{"formula": "Ag2SiTe3", "sg": "Cc", "case": "hole-type charge carriers", "xc": "HSE06+SOC", "Seebeck coefficient at 600 K (doping 1e+18 per cm³) [μV/K]": 556, "Seebeck coefficient at 600 K (doping 1e+19 per cm³) [μV/K]": 362, "Seebeck coefficient at 600 K (doping 1e+20 per cm³) [μV/K]": 194, "Seebeck coefficient at 600 K (doping 1e+21 per cm³) [μV/K]": 78}
{"formula": "SnHgSe", "sg": "P3m1", "case": "hole-type charge carriers", "xc": "HSE06+SOC", "Seebeck coefficient at 600 K (doping 1e+18 per cm³) [μV/K]": -27, "Seebeck coefficient at 600 K (doping 1e+19 per cm³) [μV/K]": -26, "Seebeck coefficient at 600 K (doping 1e+20 per cm³) [μV/K]": -13, "Seebeck coefficient at 600 K (doping 1e+21 per cm³) [μV/K]": 43}
{"formula": "ZnLaPO", "sg": "P4/nmm", "case": "CB electrons", "xc": "r²SCAN+SOC", "remark": "The undoped crystal's own electrons and holes change the coefficient by 10 μV/K or more up to 10¹⁸ per cm³ at 900 K, and the second set's often at heavier doping and lower temperature too. Those values hang on the gap, and on giving electrons and holes the same relaxation time. r2SCAN usually makes a gap too narrow. HSE06 gives these bands a gap of 1.40 eV", "Seebeck coefficient at 600 K (doping 1e+18 per cm³) [μV/K]": -450, "Seebeck coefficient at 600 K (doping 1e+19 per cm³) [μV/K]": -257, "Seebeck coefficient at 600 K (doping 1e+20 per cm³) [μV/K]": -99}
{"formula": "cubic BiAgCs2Cl6", "case": "hole-type charge carriers", "xc": "HSE06+SOC", "Seebeck coefficient at 600 K (doping 1e+18 per cm³) [μV/K]": 613, "Seebeck coefficient at 600 K (doping 1e+19 per cm³) [μV/K]": 415, "Seebeck coefficient at 600 K (doping 1e+20 per cm³) [μV/K]": 225, "Seebeck coefficient at 600 K (doping 1e+21 per cm³) [μV/K]": 58}
{"formula": "SnNS", "sg": "P2_1/c", "case": "hole-type charge carriers", "xc": "r²SCAN+SOC", "Seebeck coefficient at 600 K (doping 1e+18 per cm³) [μV/K]": 620, "Seebeck coefficient at 600 K (doping 1e+19 per cm³) [μV/K]": 423, "Seebeck coefficient at 600 K (doping 1e+20 per cm³) [μV/K]": 230, "Seebeck coefficient at 600 K (doping 1e+21 per cm³) [μV/K]": 80}
{"formula": "SnGeTe2", "sg": "R-3m", "case": "hole-type charge carriers", "xc": "HSE06+SOC", "Seebeck coefficient at 600 K (doping 1e+18 per cm³) [μV/K]": 198, "Seebeck coefficient at 600 K (doping 1e+19 per cm³) [μV/K]": 280, "Seebeck coefficient at 600 K (doping 1e+20 per cm³) [μV/K]": 168, "Seebeck coefficient at 600 K (doping 1e+21 per cm³) [μV/K]": 69}
{"formula": "SnAg2BaSeS3", "sg": "P1", "case": "CB electrons", "xc": "r²SCAN+SOC", "remark": "The undoped crystal's own electrons and holes change the coefficient by 10 μV/K or more up to 10¹⁸ per cm³ at 900 K, and the second set's often at heavier doping and lower temperature too. Those values hang on the gap, and on giving electrons and holes the same relaxation time. r2SCAN usually makes a gap too narrow. HSE06 gives these bands a gap of 1.21 eV", "Seebeck coefficient at 600 K (doping 1e+18 per cm³) [μV/K]": -436, "Seebeck coefficient at 600 K (doping 1e+19 per cm³) [μV/K]": -245, "Seebeck coefficient at 600 K (doping 1e+20 per cm³) [μV/K]": -90}
{"formula": "paraelectric hexagonal GaYO3", "case": "hole-type charge carriers", "xc": "HSE06+SOC", "Seebeck coefficient at 600 K (doping 1e+18 per cm³) [μV/K]": 724, "Seebeck coefficient at 600 K (doping 1e+19 per cm³) [μV/K]": 527, "Seebeck coefficient at 600 K (doping 1e+20 per cm³) [μV/K]": 334, "Seebeck coefficient at 600 K (doping 1e+21 per cm³) [μV/K]": 180}
{"formula": "AlMoB MAB phase", "case": "hole-type charge carriers", "xc": "HSE06+SOC", "Seebeck coefficient at 600 K (doping 1e+18 per cm³) [μV/K]": -18, "Seebeck coefficient at 600 K (doping 1e+19 per cm³) [μV/K]": -18, "Seebeck coefficient at 600 K (doping 1e+20 per cm³) [μV/K]": -18, "Seebeck coefficient at 600 K (doping 1e+21 per cm³) [μV/K]": -17}
{"formula": "GaAl3N4", "sg": "Pm", "case": "holes", "xc": "r²SCAN+SOC", "Seebeck coefficient at 600 K (doping 1e+18 per cm³) [μV/K]": 750, "Seebeck coefficient at 600 K (doping 1e+19 per cm³) [μV/K]": 552, "Seebeck coefficient at 600 K (doping 1e+20 per cm³) [μV/K]": 356, "Seebeck coefficient at 600 K (doping 1e+21 per cm³) [μV/K]": 177}
{"formula": "AgErS2", "sg": "I4_1md", "case": "hole-type charge carriers", "xc": "r²SCAN+SOC", "Seebeck coefficient at 600 K (doping 1e+18 per cm³) [μV/K]": 658, "Seebeck coefficient at 600 K (doping 1e+19 per cm³) [μV/K]": 459, "Seebeck coefficient at 600 K (doping 1e+20 per cm³) [μV/K]": 263, "Seebeck coefficient at 600 K (doping 1e+21 per cm³) [μV/K]": 82}
{"formula": "BeSiSb2", "sg": "I-42d", "case": "holes", "xc": "r²SCAN+SOC", "remark": "The undoped crystal's own electrons and holes change the coefficient by 10 μV/K or more up to 10¹⁸ per cm³ at 600 K and up to 10¹⁹ at 900 K, and the second set's often at heavier doping and lower temperature too. Those values hang on the gap, and on giving electrons and holes the same relaxation time. r2SCAN usually makes a gap too narrow. HSE06 gives these bands a gap of 0.73 eV", "Seebeck coefficient at 600 K (doping 1e+18 per cm³) [μV/K]": 388, "Seebeck coefficient at 600 K (doping 1e+19 per cm³) [μV/K]": 297, "Seebeck coefficient at 600 K (doping 1e+20 per cm³) [μV/K]": 135}
{"formula": "LuAlO3", "sg": "I4/mcm", "case": "electrons", "xc": "HSE06+SOC", "Seebeck coefficient at 600 K (doping 1e+18 per cm³) [μV/K]": -538, "Seebeck coefficient at 600 K (doping 1e+19 per cm³) [μV/K]": -341, "Seebeck coefficient at 600 K (doping 1e+20 per cm³) [μV/K]": -157, "Seebeck coefficient at 600 K (doping 1e+21 per cm³) [μV/K]": -42}
{"formula": "Sb8Se3S9", "sg": "P-1", "case": "holes", "xc": "r²SCAN+SOC", "remark": "The undoped crystal's own electrons and holes change the coefficient by 10 μV/K or more up to 10¹⁸ per cm³ at 900 K, and the second set's often at heavier doping and lower temperature too. Those values hang on the gap, and on giving electrons and holes the same relaxation time. r2SCAN usually makes a gap too narrow. In the DFT code and without spin-orbit coupling, HSE06 gives these bands a gap of 1.68 eV", "Seebeck coefficient at 600 K (doping 1e+18 per cm³) [μV/K]": 673, "Seebeck coefficient at 600 K (doping 1e+19 per cm³) [μV/K]": 475, "Seebeck coefficient at 600 K (doping 1e+20 per cm³) [μV/K]": 280, "Seebeck coefficient at 600 K (doping 1e+21 per cm³) [μV/K]": 106}
{"formula": "CaTiGeO5", "sg": "C2/c", "case": "electrons", "xc": "r²SCAN+SOC", "Seebeck coefficient at 600 K (doping 1e+18 per cm³) [μV/K]": -657, "Seebeck coefficient at 600 K (doping 1e+19 per cm³) [μV/K]": -460, "Seebeck coefficient at 600 K (doping 1e+20 per cm³) [μV/K]": -272, "Seebeck coefficient at 600 K (doping 1e+21 per cm³) [μV/K]": -135}
{"formula": "Ni3Hf", "sg": "R-3m", "case": "CB electrons", "xc": "HSE06+SOC", "Seebeck coefficient at 600 K (doping 1e+18 per cm³) [μV/K]": -5, "Seebeck coefficient at 600 K (doping 1e+19 per cm³) [μV/K]": -6, "Seebeck coefficient at 600 K (doping 1e+20 per cm³) [μV/K]": -6, "Seebeck coefficient at 600 K (doping 1e+21 per cm³) [μV/K]": -6}
{"formula": "Zr2SbP", "sg": "P6_3/mmc", "case": "hole-type charge carriers", "xc": "HSE06+SOC", "Seebeck coefficient at 600 K (doping 1e+18 per cm³) [μV/K]": -26, "Seebeck coefficient at 600 K (doping 1e+19 per cm³) [μV/K]": -26, "Seebeck coefficient at 600 K (doping 1e+20 per cm³) [μV/K]": -24, "Seebeck coefficient at 600 K (doping 1e+21 per cm³) [μV/K]": 14}
{"formula": "KHSeO3", "sg": "P-1", "case": "electrons", "xc": "r²SCAN+SOC", "Seebeck coefficient at 600 K (doping 1e+18 per cm³) [μV/K]": -708, "Seebeck coefficient at 600 K (doping 1e+19 per cm³) [μV/K]": -510, "Seebeck coefficient at 600 K (doping 1e+20 per cm³) [μV/K]": -314, "Seebeck coefficient at 600 K (doping 1e+21 per cm³) [μV/K]": -135}
{"formula": "Bi4AgF13", "sg": "I-4", "case": "CB electrons", "xc": "r²SCAN+SOC", "remark": "The electrons are so heavy that they may hop rather than move in bands, which the calculation assumes", "Seebeck coefficient at 600 K (doping 1e+18 per cm³) [μV/K]": -793, "Seebeck coefficient at 600 K (doping 1e+19 per cm³) [μV/K]": -594, "Seebeck coefficient at 600 K (doping 1e+20 per cm³) [μV/K]": -395, "Seebeck coefficient at 600 K (doping 1e+21 per cm³) [μV/K]": -193}
{"formula": "ScTl3F6", "sg": "Fm-3m", "case": "hole-type charge carriers", "xc": "r²SCAN+SOC", "Seebeck coefficient at 600 K (doping 1e+18 per cm³) [μV/K]": 743, "Seebeck coefficient at 600 K (doping 1e+19 per cm³) [μV/K]": 544, "Seebeck coefficient at 600 K (doping 1e+20 per cm³) [μV/K]": 347, "Seebeck coefficient at 600 K (doping 1e+21 per cm³) [μV/K]": 157}
{"formula": "VBiBaO5", "sg": "P-1", "case": "hole-type charge carriers", "xc": "HSE06+SOC", "Seebeck coefficient at 600 K (doping 1e+18 per cm³) [μV/K]": 702, "Seebeck coefficient at 600 K (doping 1e+19 per cm³) [μV/K]": 504, "Seebeck coefficient at 600 K (doping 1e+20 per cm³) [μV/K]": 308, "Seebeck coefficient at 600 K (doping 1e+21 per cm³) [μV/K]": 126}
{"formula": "TiGa2O5", "sg": "P2_1", "case": "hole-type charge carriers", "xc": "HSE06+SOC", "Seebeck coefficient at 600 K (doping 1e+18 per cm³) [μV/K]": 714, "Seebeck coefficient at 600 K (doping 1e+19 per cm³) [μV/K]": 516, "Seebeck coefficient at 600 K (doping 1e+20 per cm³) [μV/K]": 322, "Seebeck coefficient at 600 K (doping 1e+21 per cm³) [μV/K]": 153}
{"formula": "Be2MgAs2", "sg": "P-3m1", "case": "CB electrons", "xc": "r²SCAN+SOC", "remark": "The undoped crystal's own electrons and holes change the coefficient by 10 μV/K or more up to 10¹⁸ per cm³ at 900 K, and the second set's often at heavier doping and lower temperature too. Those values hang on the gap, and on giving electrons and holes the same relaxation time. r2SCAN usually makes a gap too narrow. HSE06 gives these bands a gap of 0.84 eV", "Seebeck coefficient at 600 K (doping 1e+18 per cm³) [μV/K]": -494, "Seebeck coefficient at 600 K (doping 1e+19 per cm³) [μV/K]": -299, "Seebeck coefficient at 600 K (doping 1e+20 per cm³) [μV/K]": -124}
{"formula": "RhAsTe", "sg": "P2_13", "case": "hole-type charge carriers", "xc": "r²SCAN+SOC", "remark": "The undoped crystal's own electrons and holes change the coefficient by 10 μV/K or more up to 10¹⁸ per cm³ at 600 K and up to 10¹⁹ at 900 K, and the second set's often at heavier doping and lower temperature too. Those values hang on the gap, and on giving electrons and holes the same relaxation time. r2SCAN usually makes a gap too narrow. HSE06 gives these bands a gap of 0.96 eV", "Seebeck coefficient at 600 K (doping 1e+18 per cm³) [μV/K]": 578, "Seebeck coefficient at 600 K (doping 1e+19 per cm³) [μV/K]": 441, "Seebeck coefficient at 600 K (doping 1e+20 per cm³) [μV/K]": 252, "Seebeck coefficient at 600 K (doping 1e+21 per cm³) [μV/K]": 98}